crystal & space group & functional & formation energy per atom [eV atom⁻¹] \\
\hline
CaPd5In2 & Immm, #71 & DFT (r2SCAN) & -0.55 \\